Calculated properties

* Ti5Si4 (Pnma), (010) surface: r2SCAN E_vac − EF 5.1 eV
* BiIrSe2(01-12) surface (R-3m, no. 166): r2SCAN+rVV10 E_vac − EF 4.6 eV
* L12 LaSn3 (Pm-3m), (221) surface: r2SCAN E_vac − EF 3.6 eV
* Nb4BAs3(10-17) surface (P63/mmc, no. 194): PBEsol E_vac − EF 4.3 eV
* Co4Pt (I4/m), (231) surface: r2SCAN E_vac − EF 4.7 eV
* ScWC2(11-28) surface (P63/mmc, no. 194): r2SCAN E_vac − EF 4.0 eV
* Ta2VRe2(112) surface (I4/mmm, no. 139): r2SCAN E_vac − EF 4.1 eV
* Sc4Ru5In(01-12) surface (R-3m, no. 166): r2SCAN E_vac − EF 3.5 eV
* TiReC2(10-13) surface (P63/mmc, no. 194): r2SCAN E_vac − EF 3.9 eV
* Fe3Rh2Ir3(103) surface (P4/mmm, no. 123): r2SCAN E_vac − EF 4.8 eV
* Bi2SbTe(10-14) surface (R-3m, no. 166): r2SCAN+rVV10 E_vac − EF 4.3 eV
* Ba4Tc6O19 (I23), (100) surface: r2SCAN E_vac − EF 4.5 eV
* MgZrOsSn(100) surface (F-43m, no. 216): r2SCAN E_vac − EF 3.4 eV
* ScZr4Os5(20-1) surface (C2/m, no. 12): r2SCAN E_vac − EF 3.8 eV
* SrSc3Te6(131) surface (C2/m, no. 12): PBEsol E_vac − EF 5.2 eV
* Ag2Au(013) surface (Immm, no. 71): r2SCAN E_vac − EF 4.6 eV
* ThBi2(110) surface (P4/nmm, no. 129): r2SCAN+rVV10 E_vac − EF 4.1 eV
* rock-salt LaP (Fm-3m), (100) surface: r2SCAN+rVV10 E_vac − EF 3.8 eV
* IrBe2Al(111) surface (Fm-3m, no. 225): PBEsol E_vac − EF 4.1 eV
* Li2Zr3N4(11-20) surface (R-3m, no. 166): r2SCAN E_vac − EF 2.6 eV
* titanium carbide(10-10) surface (P63/mmc, no. 194): r2SCAN E_vac − EF 4.5 eV; vs experiment: TiC (Fm-3m): work function = 3.35 eV (effective Richardson value, thermionic emission)
* SrScSi(001) surface (P4/nmm, no. 129): PBEsol E_vac − EF 2.2 eV
* NaAl4Mo3Re4O27 (Pmc21), (210) surface: r2SCAN E_vac − EF 5.0 eV
* LiMg4Cd2Ga(301) surface (I4/mcm, no. 140): r2SCAN E_vac − EF 3.8 eV